Computed values

r²SCAN+rVV10 predicts that a surface Zr atom (bonded to 7 O, and to F of the adsorbate; 1.4 Å below the adsorbate-free surface's top heavy atom) beside reacted hexafluorobutadiene (split into C4F4 (on O and Zr) and 2 × F (on Zr)) on clean monoclinic ZrO2(-111) surface (θ = 0.75 nm⁻²) (remark: other products may be lower) has a shortest Zr–O bond length of 1.97 Å, a longest Zr–O bond length of 2.38 Å and a Zr(surface)-F(adsorbate) bond distance of 2.46 Å.